DFT results

the reaction CH3C(CH2)OH* → CH3C(CH)OH* + H* on Al/Co-terminated CoAl(110) | rev-vdW-DF2 (remark: not checked against measurements) | reaction energy with each species adsorbed separately -0.34 eV
amorphous Al2O3 with 7.2 OH/nm², reaction [C4H9O3P]H* + MoO2Cl2 → [C4H9O3P]MoO2Cl* + HCl at a full inhibitor layer of butylphosphonic acid (bound by BuPO3H2 + OH* → PC4H10O3* + H2O; 5.4 per nm²), less one molecule per cell,, simulation cell cross-section 1.11 nm² | optB88-vdW//r2SCAN+rVV10 (remark: not checked against measurements; one patch of a glass that a learned potential made; the reference layer relaxed to a lower form; the slab has a lower form) | ΔE, separated reactants → adsorbed products -0.52 eV | net reaction energy with reactants and products at infinite separation -0.49 eV
the reaction Sc(acac)3* → Sc(CH3C(O)CHC(CH2)O)(acac)2* + H* on Al/Sc-terminated Al3Sc(111), acac: acetylacetonate | r2SCAN+rVV10//rev-vdW-DF2 (remark: this method puts whole depositions too far uphill) | reaction energy with each species adsorbed separately -0.20 eV
the reaction CH2NH* → CH2* + NH* on N/Ti-terminated TiN(100) | rev-vdW-DF2 (remark: not checked against measurements) | reaction energy with each species adsorbed separately 1.17 eV